First-principles data

r²SCAN+rVV10 with HSE06 band edges predicts that ScTaO4(010) covered by AlF3(01-12) has a VBM of AlF3 relative to ScTaO4 of -2.92 eV and a CBM of AlF3 relative to ScTaO4 of 2.04 eV.